Mo3WSe12 (P4) by GGA-PBE (remark: doubtful: it includes the strain energy of another functional's geometry) -> energy of mixing ΔE_mix (reference states: WSe3 and MoSe3, both in space group P4/ncc) -0.039 meV/atom